DFT results

With PBE, we obtain for AlRuO3 in Pm-3m (remark: not the ground state; doubtful) a D(E) averaged from about 0.2 eV below to about 0.2 eV above EF of 0.516 states/eV per atom, a C12 of 97.26 GPa, a C44 of 67.23 GPa, a maximum atom-resolved spin moment of 3.541 Bohr magnetons, a polycrystalline Poisson's ratio ν (Hill average) of 0.293 and a polycrystalline P-wave velocity of 6.850 km s⁻¹.